Computed values

r2SCAN+U, with Gd³⁺ and U = 5 eV run on GdTlSe2 (R-3m, #166), U: 5, valence: 3 finished: electronic band gap from Hubbard-corrected r2SCAN with 4f states included = 1.24 eV